We ran r2SCAN on r2SCAN+rVV10 geometries on a C atom (bonded to 2 H, C and Al, and to Ru of the surface; one of 2 alike) of intact adsorbed AlEt3 on bare Ru(0001) (coverage 0.99 per nm²) (remark: partly dissociated, with a bond stretched by over 18%) and found that its C Bader charge (ground state) is -0.36 e, its Bader charge on C in the core-hole state, including the charge of the hole is -1.17 e, its adsorbate Bader electron gain in the core-hole state (overstates charge transfer) is 0.68 and its spread of the C 1s initial-state shifts across like atoms (highest minus lowest) is 0.12 eV.
We ran r2SCAN on r2SCAN+rVV10 geometries on a C atom (in C12H33HfN4; bonded to 3 H and C; C-C 1.53 Å; one of 3 alike) of reacted Hf(NEtMe)4 (turned into C12H33HfN4 (with H from the slab, on O)) on am-SiO2 with a surface OH concentration of 4.1 per nm² (adsorbed at an areal density of 0.69/nm²) (remark: one small patch, and a learned potential made the glass; the surface is metastable, as it has a lower form; other products may be lower) and found that its C Bader charge (ground state) is -0.01 e, its Bader charge on C in the core-hole state, including the charge of the hole is -1.10 e, its adsorbate Bader electron gain in the core-hole state (overstates charge transfer) is 0.06 and its spread of the C 1s initial-state shifts across like atoms (highest minus lowest) is 0.06 eV.
We ran r2SCAN on r2SCAN+rVV10 geometries on a C atom (bonded to 3 H and N; one of 4 alike) of intact adsorbed SiMe2(NMe2)2 on bare (110)-oriented molybdenum surface (adsorbed at an areal density of 0.89/nm²) (remark: at best metastable, as a reacted form is lower) and found that its C Bader charge (ground state) is 0.27 e, its Bader charge on C in the core-hole state, including the charge of the hole is -0.84 e, its adsorbate Bader electron gain in the core-hole state (overstates charge transfer) is 0.48 and its spread of the C 1s initial-state shifts across like atoms (highest minus lowest) is 0.22 eV.